AgCuSc2Se4 (I-42m), +0.75% uniaxial strain along [001] | r2SCAN | theoretical minimum vertical band gap: 1.537 eV
SiGe₃ (R3̄m) | HSE06 | theoretical minimum vertical band gap: 1.075 eV